First-principles data

Calculations on SrPd$_2$Bi$_2$(100) (P2$_1$/m) with r2SCAN+rVV10 yield a work function φ of 3.97 eV.
Calculations on ordered Zr$_{1.5}$Ti$_{0.5}$Cu(110) (P4mm) with DFT-r2SCAN yield a work function φ of 3.83 eV.